DFT results

Q: What does DFT-r2SCAN give for the θ-CuAl<sub>2</sub> (-5 -3 4)/(-3 2 1) asymmetric 31° grain boundary doped with interstitial oxygen (rank 1 among 88 sites, lowest MLIP energy first, solute density 0.91 nm⁻²) (remark: not checked against measurements)?
A: The segregation energy relative to the most stable site in bulk CuAl<sub>2</sub> (negative if bound) is -0.32 eV.